Relaxed structures from a DFT study of interstitial O near the interface of amorphous La2O3 on amorphous SiO2

They can include metastable forms and reference structures, such as a clean host or a free molecule. Learned potentials proposed many of the starting structures, and made any amorphous part.

A periodic cell (La36O125Si35, charge -2), relaxed in r2SCAN:
196
Lattice="11 0 0 0 11 0 0 0 26.0342" pbc="T T T"
Si 1.363 3.892 0.029
La 4.849 10.439 0.114
O 5.668 8.085 0.236
O 0.927 8.192 0.325
La 1.279 0.875 0.499
O 7.359 10.831 0.545
O 9.921 0.419 0.834
La 8.71 3.008 0.82
O 0.102 3.293 0.843
O 2.708 3.324 0.81
La 10.314 6.413 0.92
O 2.945 10.456 1.105
La 2.814 7.029 1.386
O 6.107 3.271 1.487
O 8.784 4.949 2.199
O 5.329 10.556 2.418
O 9.458 8.166 2.484
La 7.224 8.98 2.476
O 0.943 6.117 2.556
La 6.439 5.388 2.67
O 1.226 0.953 2.905
O 8.564 2.053 2.867
O 4.07 5.668 2.881
La 9.99 0.074 3.349
La 2.629 3.787 3.35
O 2.834 8.302 3.346
La 6.287 1.564 3.388
La 3.063 10.635 3.514
O 3.967 2.085 3.982
O 6.347 7.475 3.972
La 0.113 7.527 4.192
O 7.899 10.177 4.328
La 9.411 3.861 4.449
O 6.866 4.173 4.444
O 0.362 9.792 4.811
O 0.867 3.658 4.878
La 4.022 7.103 4.931
O 10.002 1.591 5.11
O 6.439 1.606 5.631
O 3.535 4.843 5.553
O 9.914 5.899 5.63
La 1.16 1.46 5.84
O 1.795 7.293 5.952
La 7.447 8.508 6.092
O 2.934 10.688 6.083
La 5.416 3.606 6.194
La 8.379 1.055 6.688
La 1.41 5.108 6.739
O 5.236 8.135 6.839
La 1.279 9.299 7.038
O 8.699 3.368 7.276
O 7.164 10.229 7.47
O 10.786 0.255 7.639
O 1.522 2.81 7.683
O 9.086 8.106 7.789
La 4.82 10.479 7.769
La 8.865 5.72 7.853
O 6.241 5.094 8.042
O 5.07 2.059 8.159
O 10.965 5.376 8.598
O 2.841 9.302 8.645
O 2.924 5.461 8.79
La 4.784 6.913 9.017
La 10.598 2.644 9.15
O 8.424 1.299 9.291
La 3.248 3.025 9.252
La 6.967 3.057 9.278
La 9.514 9.993 9.257
O 5.252 9.217 9.829
O 8.697 4.433 10.188
La 1.206 6.072 10.433
O 2.866 1.137 10.634
O 1.26 3.68 10.601
O 0.242 8.612 10.614
O 10.663 0.957 10.736
La 2.727 9.77 10.867
O 6.206 6.615 11.142
O 3.24 7.269 11.164
O 4.341 3.789 11.412
O 8.55 9.843 11.431
O 6.682 2.39 11.596
La 6.394 8.925 11.708
La 8.926 1.234 12.021
La 8.109 5.333 12.152
La 2.062 2.469 12.339
Si 5.493 3.135 12.381
O 4.704 10.43 12.547
O 10.69 6.217 12.643
La 4.329 6.061 12.745
La 10.323 8.807 12.699
O 1.534 9.838 13.147
O 6.062 4.403 13.214
O 1.978 4.981 13.19
O 4.63 2.056 13.303
O 8.961 3.376 13.299
O 8.251 7.577 13.413
O 0.299 1.726 13.464
Si 4.689 0.476 13.744
Si 0.62 5.587 13.82
O 5.718 7.679 13.911
O 9.599 10.859 13.99
O 3.289 0.329 14.582
Si 7.164 7.747 14.605
Si 2.04 10.273 14.604
O 6.039 0.351 14.669
Si 10.656 0.878 14.659
Si 9.52 3.518 14.794
O 10.786 4.562 14.791
O 1.028 6.87 14.832
O 0.831 0.011 15.444
O 3.572 6.366 15.412
O 2.592 8.927 15.368
O 7.399 9.181 15.354
O 9.905 2.094 15.518
O 8.303 4.163 15.698
Si 2.279 7.389 15.7
O 7.418 6.649 15.787
Si 6.705 10.52 15.884
O 5.673 4.767 16.211
Si 7.265 5.173 16.389
Si 4.257 5.425 16.592
O 7.812 0.387 16.696
O 5.486 10.176 16.903
O 3.126 4.316 16.956
O 2.097 7.332 17.322
O 0.991 2.856 17.735
O 4.483 6.41 17.864
Si 8.295 1.147 18.024
O 7.62 5.178 17.992
O 9.905 1.294 18.18
O 7.596 2.6 18.155
Si 2.393 3.531 18.162
Si 3.322 7.425 18.391
Si 5.194 9.856 18.444
O 3.905 8.905 18.545
O 3.432 2.381 18.613
Si 10.773 2.532 18.76
O 9.79 3.821 18.901
Si 8.167 3.94 18.874
O 6.516 9.141 19.096
O 4.847 0.225 19.241
O 7.825 0.361 19.349
O 1.963 4.522 19.384
Si 3.781 1.305 19.764
O 2.832 6.933 19.825
Si 7.592 9.934 20.022
O 2.443 0.53 20.239
O 0.393 2.177 20.227
O 9.039 9.226 20.239
O 7.648 4.036 20.4
Si 2.501 5.526 20.531
O 4.417 2.164 20.986
Si 1.123 0.995 21.074
O 3.846 4.822 21.081
O 0.3 8.19 21.206
O 0.065 10.789 21.151
Si 10.249 9.413 21.326
O 6.832 10.175 21.416
O 1.483 5.928 21.737
Si 4.404 3.527 21.856
Si 7.466 3.802 21.982
O 2.839 8.107 22.226
Si 1.322 7.482 22.255
O 5.886 3.865 22.35
O 1.664 1.508 22.506
O 8.017 2.345 22.464
O 8.166 4.996 22.791
O 9.535 9.438 22.761
Si 6.288 10.109 22.904
O 4.734 9.698 23.056
O 3.506 3.307 23.18
Si 3.848 8.388 23.443
O 6.361 0.568 23.591
O 7.152 9.03 23.736
Si 2.465 2.159 23.767
O 4.872 7.196 23.79
O 0.81 7.774 23.752
Si 7.563 1.654 23.88
Si 8.737 8.713 23.944
O 8.988 7.138 23.96
Si 8.314 5.681 24.253
O 8.797 0.833 24.549
O 1.361 2.968 24.646
O 0.925 10.348 24.729
O 3.377 1.3 24.779
O 3.021 8.699 24.812
O 7.008 2.741 24.894
O 6.865 5.982 24.945
Si 1.312 8.839 24.953
O 9.209 4.904 25.291
Si 5.505 6.822 25.27
O 9.156 9.306 25.381
La 4.854 3.461 25.711
O 1.387 5.463 25.869
Si 8.805 10.834 25.882
O 4.551 5.745 25.989

A periodic cell (La36O125Si35), relaxed in r2SCAN:
196
Lattice="11 0 0 0 11 0 0 0 26.0342" pbc="T T T"
La 4.906 10.449 0.034
Si 1.332 3.894 0.098
O 5.694 8.091 0.252
O 0.908 8.21 0.31
La 1.324 0.843 0.457
O 7.392 10.829 0.547
O 9.951 0.442 0.8
La 8.691 2.988 0.783
O 2.712 3.356 0.842
O 0.091 3.283 0.942
La 10.301 6.473 0.927
O 3.016 10.406 1.052
La 2.779 7.075 1.375
O 6.038 3.295 1.567
O 8.759 5.007 2.178
O 5.388 10.592 2.417
La 7.251 9.026 2.472
O 0.853 6.13 2.615
O 9.545 8.398 2.634
La 6.459 5.345 2.82
O 1.26 0.859 2.888
O 8.568 2.033 2.853
O 4.113 5.819 2.901
La 10.047 0.036 3.276
La 2.788 3.898 3.306
O 2.635 8.312 3.39
La 3.16 10.618 3.442
La 6.322 1.572 3.465
O 6.412 7.519 4.022
O 3.943 2.151 4.123
La 9.721 3.961 4.166
La 0.251 7.637 4.285
O 7.893 10.319 4.359
O 6.921 4 4.541
O 1.062 3.692 4.823
O 10.174 1.72 4.992
La 4.019 7.257 4.979
O 0.324 9.918 5.054
O 3.655 5.001 5.57
O 10.019 5.805 5.606
La 1.309 1.525 5.659
O 6.235 1.377 5.819
O 3.213 10.451 5.876
La 7.464 8.503 6.068
O 1.843 7.433 6.187
La 5.356 3.544 6.256
La 8.482 1.022 6.388
La 1.538 5.11 6.785
O 5.331 8.152 6.85
La 1.441 9.573 7.146
La 4.98 10.673 7.525
O 1.575 2.73 7.605
O 8.728 3.075 7.567
O 7.485 10.317 7.62
O 10.584 0.325 7.741
La 8.875 5.594 7.797
O 8.884 7.911 7.806
O 6.355 4.986 8.005
O 5.106 2.085 8.302
O 10.977 5.09 8.579
O 2.919 10.853 8.662
O 2.959 5.325 8.783
La 10.596 2.643 9.044
La 4.866 6.701 8.988
La 9.35 9.822 9.111
La 7.052 2.985 9.299
La 3.11 2.448 9.394
O 0.768 8.973 9.556
O 5.074 9.102 9.731
O 8.857 1.334 10.055
O 8.574 4.571 10.144
La 1.295 5.833 10.414
O 10.995 8.141 10.498
O 1.169 3.447 10.697
La 2.948 9.826 10.759
O 3.225 7.203 11.05
O 6.159 6.554 11.083
O 2.7 1.093 11.229
O 8.574 9.766 11.417
O 4.134 3.745 11.483
O 6.526 2.399 11.586
La 6.395 8.819 11.588
La 8.05 5.327 12.143
La 8.5 1.111 12.235
Si 5.355 3.163 12.395
O 4.979 10.554 12.354
La 1.963 2.571 12.672
La 4.251 6.093 12.732
O 10.553 6.217 12.683
La 10.214 8.707 12.772
O 10.954 1.383 13
O 1.531 9.597 12.997
O 1.899 5.083 13.093
O 5.966 4.443 13.172
O 8.833 3.323 13.264
O 4.619 2.077 13.408
O 8.149 7.624 13.379
Si 4.776 0.461 13.649
Si 0.538 5.595 13.804
O 5.64 7.74 13.84
O 9.492 10.609 14.087
O 3.363 0.115 14.373
Si 10.595 0.725 14.446
Si 2.069 10.127 14.411
O 6.114 0.319 14.602
Si 7.066 7.747 14.591
Si 9.476 3.442 14.727
O 10.812 4.399 14.655
O 0.931 6.792 14.892
O 0.916 0.046 15.148
O 9.961 1.99 15.309
O 2.533 8.834 15.298
O 3.517 6.285 15.383
O 7.295 9.108 15.456
O 8.327 4.091 15.7
O 7.354 6.544 15.651
Si 2.231 7.312 15.703
Si 6.684 10.523 15.902
O 5.647 4.687 16.182
Si 7.239 5.104 16.35
Si 4.236 5.36 16.573
O 7.806 0.391 16.69
O 3.108 4.255 16.944
O 5.428 10.303 16.903
O 2.087 7.296 17.319
O 0.957 2.863 17.735
O 4.478 6.374 17.816
O 7.595 5.165 17.947
Si 8.265 1.151 18.034
O 9.875 1.324 18.139
O 7.554 2.6 18.169
Si 2.369 3.509 18.176
Si 3.336 7.401 18.366
Si 5.168 9.882 18.433
O 3.912 8.885 18.477
O 3.389 2.353 18.65
Si 10.739 2.545 18.764
O 9.751 3.83 18.909
Si 8.129 3.948 18.877
O 6.512 9.163 19.036
O 4.799 0.199 19.3
O 7.816 0.367 19.364
O 1.953 4.533 19.37
Si 3.738 1.289 19.814
O 2.867 6.929 19.813
Si 7.582 9.92 20.002
O 0.355 2.184 20.228
O 9.033 9.223 20.223
O 2.398 0.525 20.298
O 7.603 4.073 20.402
Si 2.502 5.529 20.518
O 4.376 2.155 21.032
Si 1.074 1.017 21.107
O 3.837 4.816 21.076
O 0.322 8.224 21.185
O 0.006 10.821 21.2
Si 10.235 9.414 21.32
O 6.809 10.11 21.401
O 1.474 5.939 21.712
Si 4.375 3.533 21.877
Si 7.436 3.823 21.986
Si 1.325 7.49 22.231
O 2.853 8.093 22.224
O 5.86 3.86 22.381
O 1.606 1.568 22.535
O 8 2.37 22.468
O 8.133 5.003 22.821
O 9.515 9.377 22.754
Si 6.283 10.096 22.894
O 4.728 9.7 23.095
O 3.467 3.357 23.208
Si 3.856 8.366 23.444
O 6.36 0.565 23.565
O 0.803 7.765 23.733
Si 2.429 2.206 23.785
O 4.908 7.199 23.798
O 7.144 9.048 23.77
Si 7.551 1.654 23.866
Si 8.723 8.698 23.96
O 8.943 7.122 24.052
Si 8.282 5.654 24.296
O 8.795 0.841 24.533
O 1.329 2.986 24.709
O 0.95 10.343 24.707
O 3.353 1.337 24.788
O 3.018 8.652 24.814
O 6.987 2.705 24.924
Si 1.314 8.826 24.922
O 6.824 5.907 25.01
O 9.203 4.883 25.323
Si 5.496 6.822 25.294
O 9.181 9.309 25.382
La 4.855 3.513 25.707
Si 8.83 10.84 25.86
O 1.332 5.473 25.958
O 4.478 5.787 25.992

A periodic cell (La36O125Si35, charge +1, net moment 1 μB), relaxed in r2SCAN:
196
Lattice="11 0 0 0 11 0 0 0 26.0342" pbc="T T T"
La 4.928 10.426 0.014
Si 1.378 3.887 0.138
O 5.78 8.081 0.258
O 0.96 8.19 0.349
La 1.386 0.834 0.482
O 7.449 10.871 0.6
La 8.763 2.992 0.694
O 10.024 0.427 0.788
O 2.759 3.359 0.887
La 10.33 6.465 0.889
O 0.136 3.304 1.002
O 3.059 10.412 1.072
La 2.803 6.984 1.387
O 6.059 3.243 1.552
O 8.762 5.025 2.116
La 7.279 8.953 2.399
O 5.43 10.532 2.382
O 0.843 6.034 2.632
O 9.569 8.378 2.63
O 8.693 2.055 2.764
La 6.508 5.269 2.837
O 4.122 5.715 2.93
O 1.381 0.872 2.987
La 10.095 -0.001 3.268
La 6.488 1.495 3.288
La 2.868 3.787 3.362
O 2.664 8.254 3.399
La 3.232 10.55 3.47
La 9.868 3.938 4.033
O 6.429 7.481 4.002
O 4.22 2.118 4.269
La 0.249 7.58 4.274
O 7.906 10.398 4.255
O 7.021 3.881 4.537
O 1.147 3.588 4.835
O 10.135 1.705 4.983
La 4.034 7.187 4.979
O 0.245 9.845 5.07
O 5.954 1.194 5.641
O 3.684 4.923 5.582
O 10.111 5.72 5.58
La 1.23 1.418 5.783
O 3.064 10.494 5.882
La 7.427 8.597 6.012
La 5.411 3.551 6.24
O 1.869 7.373 6.194
La 8.449 1.11 6.367
La 1.52 5.054 6.784
O 5.29 8.207 6.805
La 1.363 9.456 7.156
O 8.628 3.09 7.571
O 7.428 10.405 7.554
La 4.864 10.629 7.557
O 10.445 0.393 7.657
O 1.511 2.72 7.675
La 8.858 5.618 7.743
O 8.86 7.959 7.699
O 6.329 5.029 7.992
O 5.105 2.091 8.241
O 10.944 5.121 8.558
O 2.799 10.701 8.632
O 2.949 5.245 8.813
La 4.832 6.718 9.011
La 10.536 2.7 9.1
La 9.258 9.869 9.09
La 7.008 3.029 9.335
La 3.119 2.633 9.399
O 0.656 9.056 9.62
O 5.052 9.121 9.717
O 8.807 1.359 10.061
O 8.572 4.594 10.127
La 1.239 5.869 10.432
O 10.864 8.125 10.452
O 1.13 3.498 10.702
La 2.903 9.87 10.773
O 3.179 7.217 11.021
O 6.121 6.567 11.066
O 2.696 1.169 11.154
O 8.516 9.791 11.395
O 4.123 3.792 11.501
O 6.502 2.438 11.61
La 6.355 8.838 11.605
La 8.03 5.348 12.145
La 8.458 1.127 12.253
Si 5.334 3.2 12.424
O 4.954 10.594 12.351
La 1.943 2.58 12.668
La 4.213 6.118 12.742
O 10.537 6.237 12.678
La 10.174 8.726 12.752
O 10.942 1.39 12.986
O 1.499 9.61 12.979
O 1.877 5.101 13.082
O 8.82 3.346 13.247
O 5.945 4.484 13.191
O 4.589 2.107 13.419
O 8.116 7.638 13.363
Si 4.747 0.487 13.657
Si 0.521 5.613 13.806
O 5.614 7.754 13.834
O 9.457 10.63 14.06
O 3.316 0.143 14.347
Si 10.57 0.735 14.433
Si 2.037 10.133 14.4
O 6.077 0.337 14.616
O 10.796 4.412 14.645
Si 7.041 7.759 14.588
Si 9.457 3.458 14.717
O 0.917 6.803 14.894
O 0.876 0.036 15.14
O 9.937 2.002 15.289
O 2.525 8.842 15.272
O 3.5 6.294 15.385
O 7.271 9.125 15.439
O 7.338 6.556 15.642
O 8.307 4.106 15.685
Si 2.219 7.326 15.706
Si 6.666 10.537 15.909
O 5.632 4.701 16.184
Si 7.223 5.116 16.348
Si 4.223 5.374 16.581
O 7.805 0.398 16.68
O 5.426 10.311 16.924
O 3.098 4.27 16.957
O 2.08 7.327 17.32
O 0.954 2.878 17.747
O 4.466 6.393 17.818
O 7.589 5.169 17.942
Si 8.268 1.155 18.026
O 9.877 1.335 18.132
O 7.55 2.601 18.16
Si 2.37 3.513 18.189
Si 3.325 7.418 18.375
O 3.909 8.899 18.499
Si 5.17 9.889 18.456
O 3.393 2.353 18.648
Si 10.734 2.554 18.772
O 9.74 3.834 18.921
Si 8.118 3.949 18.872
O 6.513 9.165 19.056
O 4.808 0.207 19.325
O 7.829 0.363 19.356
O 1.967 4.523 19.4
Si 3.744 1.303 19.823
O 2.849 6.937 19.817
Si 7.594 9.924 20.008
O 0.349 2.191 20.238
O 9.042 9.225 20.247
O 2.405 0.543 20.318
O 7.575 4.066 20.394
Si 2.505 5.537 20.533
O 4.376 2.179 21.038
Si 1.076 1.032 21.117
O 3.85 4.847 21.104
O 0.337 8.234 21.223
O 0.015 10.831 21.211
Si 10.249 9.424 21.337
O 6.826 10.131 21.411
O 1.478 5.939 21.733
Si 4.38 3.551 21.888
Si 7.435 3.818 21.977
Si 1.339 7.488 22.257
O 2.875 8.074 22.254
O 5.866 3.86 22.409
O 8.005 2.362 22.458
O 1.601 1.58 22.555
O 8.154 4.999 22.798
O 9.539 9.403 22.779
Si 6.3 10.092 22.899
O 4.749 9.687 23.118
O 3.471 3.366 23.225
Si 3.888 8.344 23.462
O 6.377 0.554 23.593
Si 2.441 2.205 23.796
O 4.947 7.182 23.819
O 0.832 7.761 23.769
O 7.162 9.043 23.776
Si 7.569 1.65 23.859
O 8.971 7.128 24.045
Si 8.742 8.704 23.966
Si 8.324 5.651 24.266
O 8.817 0.855 24.55
O 3.379 1.34 24.797
O 1.355 2.965 24.761
O 3.064 8.629 24.847
O 1.004 10.332 24.755
O 7.015 2.715 24.911
O 6.877 5.884 25.011
Si 1.36 8.811 24.957
O 9.275 4.881 25.273
Si 5.558 6.81 25.305
O 9.181 9.305 25.403
La 4.887 3.508 25.67
Si 8.871 10.847 25.873
O 1.383 5.462 25.964
O 4.548 5.781 26.028

A periodic cell (La36O125Si35, charge +1, net moment 1 μB), relaxed in r2SCAN:
196
Lattice="11 0 0 0 11 0 0 0 26.0342" pbc="T T T"
O 4.556 5.781 0.01
La 4.923 10.43 0.023
Si 1.379 3.887 0.141
O 5.777 8.087 0.266
O 0.956 8.19 0.358
La 1.381 0.836 0.49
O 7.445 10.873 0.606
La 8.759 2.993 0.703
O 10.021 0.427 0.798
O 2.757 3.355 0.894
La 10.333 6.459 0.9
O 0.134 3.307 1.002
O 3.053 10.414 1.082
La 2.805 6.99 1.396
O 6.066 3.244 1.555
O 8.761 5.024 2.129
La 7.276 8.955 2.407
O 5.426 10.534 2.391
O 0.853 6.035 2.641
O 9.566 8.377 2.64
O 8.689 2.054 2.773
La 6.501 5.271 2.84
O 4.118 5.713 2.939
O 1.374 0.876 2.997
La 10.09 0 3.277
La 6.483 1.496 3.295
La 2.849 3.794 3.37
O 2.665 8.258 3.408
La 3.227 10.555 3.48
O 6.425 7.482 4.007
La 9.843 3.938 4.057
O 4.217 2.128 4.267
La 0.245 7.581 4.282
O 7.9 10.398 4.265
O 7.024 3.887 4.545
O 1.132 3.592 4.849
O 10.125 1.703 4.994
La 4.029 7.188 4.988
O 0.24 9.843 5.078
O 5.948 1.2 5.646
O 3.674 4.923 5.591
O 10.101 5.729 5.593
La 1.219 1.421 5.795
O 3.054 10.506 5.891
La 7.422 8.598 6.021
La 5.405 3.555 6.244
O 1.864 7.377 6.202
La 8.439 1.11 6.378
La 1.512 5.058 6.795
O 5.284 8.212 6.81
La 1.357 9.459 7.164
O 8.624 3.095 7.576
O 7.42 10.406 7.563
La 4.857 10.632 7.565
O 10.441 0.394 7.666
O 1.503 2.724 7.687
O 8.853 7.963 7.711
La 8.851 5.624 7.756
O 6.322 5.032 7.999
O 5.099 2.096 8.247
O 10.939 5.127 8.569
O 2.793 10.702 8.642
O 2.943 5.25 8.822
La 4.826 6.721 9.02
La 10.529 2.706 9.111
La 9.253 9.873 9.101
La 7.002 3.032 9.341
La 3.114 2.638 9.407
O 0.651 9.061 9.63
O 5.047 9.124 9.726
O 8.799 1.362 10.067
O 8.568 4.595 10.134
La 1.234 5.874 10.443
O 10.86 8.13 10.464
O 1.125 3.502 10.711
La 2.898 9.874 10.782
O 3.175 7.221 11.03
O 6.116 6.57 11.073
O 2.692 1.173 11.162
O 8.511 9.794 11.406
O 4.118 3.796 11.509
O 6.498 2.445 11.617
La 6.35 8.841 11.613
La 8.025 5.35 12.152
La 8.452 1.13 12.261
Si 5.329 3.204 12.432
O 4.953 10.599 12.359
La 1.939 2.584 12.677
O 10.536 6.241 12.686
La 4.208 6.122 12.751
La 10.169 8.729 12.763
O 10.937 1.397 12.993
O 1.494 9.614 12.989
O 1.874 5.104 13.092
O 5.94 4.488 13.2
O 8.816 3.349 13.254
O 4.585 2.112 13.427
O 8.112 7.636 13.371
Si 4.745 0.492 13.665
Si 0.517 5.617 13.815
O 5.61 7.758 13.841
O 9.454 10.636 14.068
O 3.313 0.146 14.354
Si 10.566 0.741 14.441
Si 2.033 10.139 14.409
O 6.074 0.344 14.624
Si 7.037 7.762 14.595
Si 9.452 3.463 14.724
O 10.791 4.416 14.653
O 0.914 6.807 14.904
O 0.874 0.045 15.148
O 9.932 2.007 15.298
O 2.517 8.848 15.283
O 3.497 6.301 15.394
O 7.273 9.132 15.439
O 8.301 4.113 15.689
O 7.33 6.564 15.656
Si 2.215 7.332 15.716
Si 6.663 10.539 15.915
O 5.628 4.705 16.193
Si 7.219 5.121 16.357
Si 4.219 5.378 16.589
O 7.797 0.399 16.692
O 5.42 10.303 16.925
O 3.092 4.274 16.96
O 2.077 7.331 17.331
O 0.954 2.874 17.754
O 4.461 6.395 17.828
O 7.588 5.172 17.95
Si 8.265 1.157 18.037
O 9.875 1.335 18.139
O 7.549 2.604 18.168
Si 2.368 3.517 18.195
Si 3.322 7.421 18.386
O 3.907 8.9 18.512
Si 5.168 9.89 18.46
O 3.396 2.363 18.657
Si 10.734 2.554 18.778
O 9.741 3.836 18.923
Si 8.119 3.952 18.878
O 6.514 9.169 19.059
O 4.809 0.213 19.323
O 7.828 0.368 19.368
O 1.959 4.529 19.402
Si 3.747 1.307 19.827
O 2.846 6.939 19.828
Si 7.591 9.927 20.016
O 0.348 2.192 20.244
O 2.406 0.547 20.32
O 9.039 9.229 20.256
O 7.581 4.069 20.401
Si 2.5 5.538 20.54
O 4.381 2.177 21.046
Si 1.078 1.033 21.121
O 3.842 4.841 21.109
O 0.333 8.233 21.232
O 0.019 10.83 21.216
Si 10.247 9.427 21.344
O 6.818 10.13 21.417
O 1.475 5.94 21.742
Si 4.381 3.55 21.894
Si 7.437 3.82 21.984
Si 1.336 7.488 22.267
O 2.871 8.076 22.264
O 5.867 3.867 22.411
O 8.002 2.362 22.464
O 1.605 1.579 22.559
O 8.157 4.998 22.808
O 9.539 9.41 22.788
Si 6.298 10.089 22.907
O 4.747 9.686 23.131
O 3.477 3.361 23.234
Si 3.884 8.344 23.473
O 6.379 0.55 23.603
Si 2.443 2.203 23.802
O 4.94 7.18 23.83
O 0.829 7.762 23.779
O 7.161 9.036 23.778
Si 7.568 1.65 23.866
O 8.979 7.129 24.047
Si 8.743 8.704 23.971
Si 8.328 5.655 24.273
O 8.817 0.858 24.56
O 3.377 1.336 24.805
O 1.357 2.967 24.764
O 0.998 10.332 24.766
O 7.011 2.716 24.916
O 3.06 8.63 24.857
O 6.881 5.894 25.017
Si 1.356 8.811 24.967
O 9.274 4.884 25.284
Si 5.559 6.813 25.315
O 9.176 9.306 25.41
La 4.885 3.508 25.679
Si 8.868 10.849 25.881
O 1.388 5.463 25.97

A periodic cell (La36O125Si35, charge +2), relaxed in r2SCAN:
196
Lattice="11 0 0 0 11 0 0 0 26.0342" pbc="T T T"
Si 1.375 3.877 0.106
O 4.575 5.788 0.061
O 5.759 8.107 0.272
O 0.932 8.188 0.335
La 1.355 0.831 0.448
O 7.422 10.859 0.573
La 8.737 2.977 0.718
O 9.987 0.436 0.803
O 2.754 3.344 0.855
La 10.338 6.43 0.857
O 0.129 3.3 0.969
O 3.045 10.418 1.071
La 2.803 7.053 1.374
O 6.059 3.269 1.544
O 8.771 5.024 2.145
La 7.255 9.005 2.405
O 5.417 10.579 2.401
O 0.87 6.094 2.609
O 9.569 8.439 2.68
O 8.635 2.058 2.82
La 6.46 5.327 2.75
O 4.097 5.767 2.947
O 1.319 0.868 2.975
La 10.062 0.01 3.257
La 2.794 3.844 3.308
La 6.398 1.562 3.356
O 2.653 8.299 3.412
La 3.228 10.601 3.436
O 6.403 7.517 3.99
La 9.726 3.957 4.109
O 4.041 2.143 4.151
La 0.246 7.596 4.249
O 7.897 10.365 4.312
O 6.965 3.998 4.503
O 1.071 3.662 4.835
O 10.139 1.701 4.996
La 4.027 7.211 4.976
O 0.292 9.892 5.062
O 3.645 4.953 5.596
O 10.061 5.774 5.607
La 1.288 1.48 5.699
O 6.224 1.346 5.757
O 3.06 10.57 5.886
La 7.446 8.544 5.999
La 5.4 3.564 6.221
O 1.839 7.403 6.198
La 8.457 1.05 6.37
La 1.498 5.085 6.782
O 5.302 8.221 6.805
La 1.349 9.494 7.164
O 8.689 3.082 7.556
O 7.435 10.356 7.594
La 4.931 10.636 7.559
O 10.494 0.288 7.695
O 1.508 2.718 7.656
O 8.858 7.937 7.74
La 8.847 5.607 7.776
O 6.338 5.013 7.99
O 5.083 2.083 8.255
O 10.956 5.133 8.587
O 2.851 10.62 8.622
O 2.962 5.242 8.818
La 4.856 6.732 9.024
La 10.548 2.686 9.1
La 9.231 9.838 9.121
La 7.03 2.972 9.302
La 3.129 2.662 9.393
O 0.668 9.048 9.645
O 5.101 9.127 9.726
O 8.812 1.331 10.049
O 8.582 4.551 10.113
La 1.254 5.844 10.462
O 10.902 8.144 10.461
O 1.136 3.496 10.707
La 2.946 9.866 10.796
O 3.202 7.22 11.005
O 2.691 1.161 11.121
O 6.142 6.571 11.066
O 8.549 9.774 11.44
O 4.126 3.791 11.494
O 6.52 2.446 11.587
La 6.386 8.83 11.643
La 8.039 5.328 12.142
La 8.479 1.13 12.264
O 4.957 10.584 12.348
Si 5.346 3.196 12.405
La 1.963 2.566 12.675
O 10.557 6.235 12.658
La 4.229 6.111 12.761
La 10.181 8.723 12.827
O 10.956 1.395 12.995
O 1.513 9.613 12.977
O 1.887 5.093 13.073
O 5.953 4.481 13.176
O 8.829 3.342 13.251
O 4.605 2.1 13.397
O 8.129 7.607 13.379
Si 4.763 0.484 13.656
Si 0.531 5.613 13.799
O 5.629 7.744 13.836
O 9.47 10.641 14.075
O 3.325 0.152 14.337
Si 10.587 0.745 14.448
Si 2.053 10.134 14.402
O 6.094 0.332 14.604
O 10.798 4.423 14.641
Si 7.051 7.747 14.605
Si 9.463 3.465 14.726
O 0.927 6.818 14.869
O 0.891 0.035 15.142
O 9.952 2.012 15.297
O 2.542 8.841 15.266
O 3.503 6.287 15.375
O 7.292 9.129 15.42
O 8.307 4.111 15.68
O 7.334 6.558 15.669
Si 2.228 7.326 15.702
Si 6.674 10.531 15.908
O 5.632 4.695 16.175
Si 7.22 5.109 16.361
Si 4.22 5.362 16.579
O 7.799 0.394 16.688
O 3.092 4.258 16.938
O 5.421 10.285 16.899
O 2.08 7.321 17.312
O 0.951 2.864 17.736
O 4.46 6.381 17.814
Si 8.265 1.148 18.04
O 7.586 5.159 17.95
O 9.874 1.325 18.13
O 7.548 2.594 18.171
Si 2.365 3.506 18.178
Si 3.323 7.41 18.373
Si 5.169 9.879 18.439
O 3.907 8.89 18.49
O 3.394 2.356 18.645
Si 10.735 2.543 18.767
O 9.742 3.825 18.918
Si 8.121 3.941 18.88
O 6.516 9.159 19.035
O 4.812 0.205 19.296
O 7.829 0.354 19.369
O 1.957 4.526 19.378
Si 3.747 1.293 19.809
O 2.85 6.931 19.816
Si 7.588 9.908 20.003
O 0.355 2.18 20.229
O 9.036 9.21 20.246
O 2.409 0.528 20.301
O 7.584 4.067 20.403
Si 2.501 5.526 20.521
O 4.383 2.159 21.032
Si 1.08 1.014 21.1
O 3.841 4.823 21.089
O 0.341 8.222 21.209
O 0.015 10.816 21.202
Si 10.249 9.409 21.327
O 6.805 10.096 21.403
O 1.482 5.927 21.728
Si 4.381 3.534 21.875
Si 7.432 3.82 21.982
Si 1.341 7.476 22.244
O 2.877 8.067 22.258
O 5.861 3.856 22.408
O 1.608 1.557 22.54
O 8.003 2.366 22.467
O 8.137 5.005 22.813
O 9.547 9.378 22.777
Si 6.307 10.063 22.899
O 3.48 3.347 23.22
O 4.756 9.668 23.154
Si 3.879 8.331 23.475
O 6.394 0.527 23.593
Si 2.442 2.188 23.776
O 0.826 7.75 23.757
O 7.17 9.005 23.767
Si 7.568 1.642 23.858
O 4.92 7.158 23.851
Si 8.753 8.686 23.967
O 8.998 7.111 24.089
Si 8.318 5.644 24.281
O 8.824 0.859 24.552
O 1.352 2.957 24.733
O 0.977 10.325 24.747
O 3.367 1.317 24.788
O 7 2.691 24.922
O 3.043 8.629 24.853
Si 1.338 8.803 24.94
O 6.88 5.902 25.04
O 9.251 4.851 25.289
Si 5.556 6.821 25.332
O 9.182 9.306 25.401
La 4.881 3.517 25.649
Si 8.854 10.844 25.864
O 1.388 5.458 25.957
La 4.917 10.457 26.019
